DFT results

[PBEsol on HSE06 geometries] sapphire (alumina), C–F defect pair (C_{O}–F_{O}), charge state +1, total spin 1, approximate point group C1 (remark: the ground state is unsure): net spin on all the Al atoms = 0.21 electrons, net spin on all the C atoms = 1.34 electrons, net spin on all the F atoms = 0.00 electrons, net spin on all the O atoms = 0.45 electrons
[r2SCAN on HSE06 geometries] AlN (aluminum nitride), Ca–Ca defect pair (Ca_{Al}–Ca_{Al}), charge state +1, total spin 3/2, approximate point group C1 (remark: the ground state is unsure): net spin on all the Al atoms = -0.01 electrons, net spin on all the Ca atoms = 0.14 electrons, net spin on all the N atoms = 2.87 electrons